DFT results

PBEsol on HSE06 geometries run on elemental silicon (Si), substitutional manganese, charge 0, spin 3/2, about C3v symmetry, nucleus: Mn with 4 Si at 2.42 to 2.48 Å, part of the defect and with the most spin (remark: may be spin-contaminated) finished: N↑ − N↓ in the atom's Voronoi cell = 3.450 electrons
PBEsol on HSE06 geometries run on α-quartz SiO2 (space group P3221), C on O's site next to N on O's site, charge 0, spin 1/2, about C1 symmetry, nucleus: Si with 3 O at 1.61 to 1.63 Å and 1 N at 1.76 Å, 2.94 Å from the atom with the most spin finished: N↑ − N↓ in the atom's Voronoi cell = 0.018 electrons